Computed values

At the DFT-HSE06 level, MgAg6Al in P4/mmm, tetragonal (remark: doubtful: it includes the strain energy of another functional's geometry) shows a formation energy of -0.09 eV atom⁻¹. According to DFT-HSE06, CaLaAuNi in Amm2, orthorhombic has a calculated energy gap of 0.00 eV. According to r²SCAN+D3(BJ)-ATM, Rb4K2OTe2 in I4/mmm has an effective mass of electrons of 0.33 m0. According to vdW-DF-cx, Mo4IrPt3 in Amm2 has a calculated energy gap of 0.00 eV. According to r²SCAN+SOC, Ti2Ru3IrAl2 in P4/mmm, tetragonal has a density of states N(E) averaged over approximately EF ± 0.2 eV of 0.274 states/eV per atom. At the PET-OMAD-S (machine-learned potential) level, CdInPSe in R3m, rhombohedral shows a formation energy of -0.37 eV atom⁻¹. According to DFT (LDA), ZrPd2P2 in P-3m1, trigonal has a density of states N(E) averaged over approximately EF ± 0.2 eV of 0.640 states/eV per atom. According to MS-B86bl, Sr2SbBr in I41/amd has a volume per atom of 38.5 Å³ per atom.